KH3Cu2S2O10 [C2/m, No. 12], neutral vacant O site (site 3 of 4), supercell size: 36 atoms, reference: pure elements | SevenNet-0 (machine-learned potential) | formation energy: 2.28 eV
Al6AsSb5 [C2, No. 5], (1 0 0) face, slab thickness = 6.4 Å | PBEsol+D3 | electron affinity: 4.97 eV
CuIn [P6/mmm, No. 191] | r2SCAN | density of states within about 0.2 eV of the Fermi level: 0.316 states/eV per atom
ZrIrPdAl [F-43m] | HSE06 | density of states within about 0.2 eV of the Fermi level: 0.422 states/eV per atom | mean Fermi velocity: 6.086 10⁵ m/s